DFT results

solid Zn(C14H28N3OS)2 (C14H28N3OS has SMILES CC(C)N(C(=O)N=C([S-])N(C(C)C)C(C)C)C(C)C), molecular crystal, space group P21, 2 formula units per primitive cell by PBE0-D4//rev-vdW-DF2 (remark: the same calculation in rev-vdW-DF2 missed its lab check on differences between like compounds; melting and decomposition are ignored; this method overstates metal-organics' vapor pressures, on average over tenfold; a very soft mode may overstate the entropy and pressure) => log₁₀(P_sat/Pa) at 25 °C -5.5, log₁₀(P_sat/Pa) at 200 °C 4.1, log₁₀(P_sat/Pa) at 250 °C 5.6, log₁₀(P_sat/Pa) at 300 °C 6.8, T_subl at p_sat = 1 Torr 422 K
solid Co(C6H10)(C5H5) (C6H10 has SMILES C=C(C)C(=C)C), molecular crystal, space group P21/c, 4 formula units per primitive cell by rev-vdW-DF2 (remark: this method missed its lab check on differences between like compounds; melting and decomposition are ignored; this method overstates metal-organics' vapor pressures, on average over tenfold; a very soft mode may overstate the entropy and pressure; this functional's sublimation energies depend on the pseudopotentials) => log₁₀(P_sat/Pa) at 0 °C -0.2, log₁₀(P_sat/Pa) at 25 °C 1.1, log₁₀(P_sat/Pa) at 50 °C 2.2, log₁₀(P_sat/Pa) at 100 °C 4.0, T_subl at p_sat = 1 Torr 320 K
solid Ga3(NMe2)3H6, molecular crystal, space group P21/c, 4 formula units per primitive cell by r2SCAN-D4//rev-vdW-DF2 (remark: the same calculation in rev-vdW-DF2 missed its lab check on differences between like compounds; melting and decomposition are ignored; this method overstates metal-organics' vapor pressures, on average over tenfold) => log₁₀(P_sat/Pa) at 25 °C -0.3, log₁₀(P_sat/Pa) at 75 °C 1.8, log₁₀(P_sat/Pa) at 125 °C 3.4, T_subl at p_sat = 1 Torr 356 K
solid Cu(C9H15N2)2 (C9H15N2 has SMILES CCN=C(C)C=C1CCC[N-]1), molecular crystal, space group C2/c, 2 formula units per primitive cell by r2SCAN-D4//rev-vdW-DF2 (remark: the same calculation in rev-vdW-DF2 missed its lab check on differences between like compounds; melting and decomposition are ignored; this method overstates metal-organics' vapor pressures, on average over tenfold) => log₁₀(P_sat/Pa) at 25 °C -3.1, log₁₀(P_sat/Pa) at 125 °C 2.3, log₁₀(P_sat/Pa) at 175 °C 4.1, log₁₀(P_sat/Pa) at 225 °C 5.5, T_subl at p_sat = 1 Torr 394 K
solid Ru(C9H12)(C10H8) (C9H12 has SMILES C1=CC2CC=CC(C1)C2, C10H8 has SMILES c1ccc2ccccc2c1), molecular crystal, space group P-1, 2 formula units per primitive cell by r2SCAN-D4//rev-vdW-DF2 (remark: the same calculation in rev-vdW-DF2 missed its lab check on differences between like compounds; melting and decomposition are ignored; this method overstates metal-organics' vapor pressures, on average over tenfold) => log₁₀(P_sat/Pa) at 25 °C -2.4, log₁₀(P_sat/Pa) at 100 °C 1.3, log₁₀(P_sat/Pa) at 150 °C 3.1, log₁₀(P_sat/Pa) at 200 °C 4.4, T_subl at p_sat = 1 Torr 395 K
crystalline AsCl₃, molecular crystal, space group P212121, 4 formula units per primitive cell by r2SCAN+rVV10//rev-vdW-DF2 (remark: the same calculation in rev-vdW-DF2 missed its lab check on differences between like compounds; melting and decomposition are ignored) => log₁₀(P_sat/Pa) at -75 °C -0.9, log₁₀(P_sat/Pa) at -25 °C 2.0, log₁₀(P_sat/Pa) at 25 °C 4.0, T_subl at p_sat = 1 Torr 250 K
solid Ni(C5H5)2, molecular crystal, space group P21/c, 2 formula units per primitive cell, an ordered model of a disordered crystal by PBE0-D4//rev-vdW-DF2 (remark: the same calculation in rev-vdW-DF2 missed its lab check on differences between like compounds; melting and decomposition are ignored; this method overstates metal-organics' vapor pressures, on average over tenfold) => log₁₀(P_sat/Pa) at 0 °C 1.3, log₁₀(P_sat/Pa) at 25 °C 2.4, log₁₀(P_sat/Pa) at 50 °C 3.3, log₁₀(P_sat/Pa) at 100 °C 4.8, T_subl at p_sat = 1 Torr 293 K
solid Ni(C12H28NP2STe)2 (C12H28NP2STe has SMILES CC(C)P(=S)(N=P([Te-])(C(C)C)C(C)C)C(C)C), molecular crystal, space group P-1, 1 formula unit per primitive cell by r2SCAN-D4//rev-vdW-DF2 (remark: the same calculation in rev-vdW-DF2 missed its lab check on differences between like compounds; melting and decomposition are ignored; this method overstates metal-organics' vapor pressures, on average over tenfold) => log₁₀(P_sat/Pa) at 25 °C -13.4, log₁₀(P_sat/Pa) at 300 °C 3.1, log₁₀(P_sat/Pa) at 350 °C 4.5, log₁₀(P_sat/Pa) at 400 °C 5.7, T_subl at p_sat = 1 Torr 544 K
crystalline Ti(C₇H₁₃BN)Cl₃, molecular crystal, space group P21, 2 formula units per primitive cell by r2SCAN+rVV10//rev-vdW-DF2 (remark: the same calculation in rev-vdW-DF2 missed its lab check on differences between like compounds; melting and decomposition are ignored) => log₁₀(P_sat/Pa) at 25 °C -1.4, log₁₀(P_sat/Pa) at 50 °C -0.1, log₁₀(P_sat/Pa) at 100 °C 2.1, log₁₀(P_sat/Pa) at 150 °C 3.7, T_subl at p_sat = 1 Torr 375 K
solid Ga2(C4H7O3)2(Me)4 (C4H7O3 has SMILES COC(=O)C(C)[O-]), molecular crystal, space group P21/c, 2 formula units per primitive cell by r2SCAN-D4//rev-vdW-DF2 (remark: the same calculation in rev-vdW-DF2 missed its lab check on differences between like compounds; melting and decomposition are ignored; this method overstates metal-organics' vapor pressures, on average over tenfold) => log₁₀(P_sat/Pa) at 25 °C -3.1, log₁₀(P_sat/Pa) at 75 °C 0.1, log₁₀(P_sat/Pa) at 125 °C 2.5, log₁₀(P_sat/Pa) at 175 °C 4.4, T_subl at p_sat = 1 Torr 388 K
solid Cu(C7H10F6NO2)2 (C7H10F6NO2 has SMILES COCCNCC([O-])(C(F)(F)F)C(F)(F)F), molecular crystal, space group P-1, 3 formula units per primitive cell by r2SCAN-D4//rev-vdW-DF2 (remark: the same calculation in rev-vdW-DF2 missed its lab check on differences between like compounds; melting and decomposition are ignored; this method overstates metal-organics' vapor pressures, on average over tenfold) => log₁₀(P_sat/Pa) at 25 °C -6.2, log₁₀(P_sat/Pa) at 150 °C 1.2, log₁₀(P_sat/Pa) at 200 °C 3.1, log₁₀(P_sat/Pa) at 250 °C 4.6, T_subl at p_sat = 1 Torr 446 K
solid Cu4(C3F5O2)4 (C3F5O2 has SMILES O=C([O-])C(F)(F)C(F)(F)F), molecular crystal, space group P-1, 2 formula units per primitive cell, an ordered model of a disordered crystal by PBE0-D4//rev-vdW-DF2 (remark: the same calculation in rev-vdW-DF2 missed its lab check on differences between like compounds; melting and decomposition are ignored; this method overstates metal-organics' vapor pressures, on average over tenfold; the crystal's bond lengths may be wrong, to judge by measurements; a very soft mode may overstate the entropy and pressure) => log₁₀(P_sat/Pa) at 25 °C -5.1, log₁₀(P_sat/Pa) at 100 °C 0.0, log₁₀(P_sat/Pa) at 150 °C 2.4, log₁₀(P_sat/Pa) at 200 °C 4.3, T_subl at p_sat = 1 Torr 416 K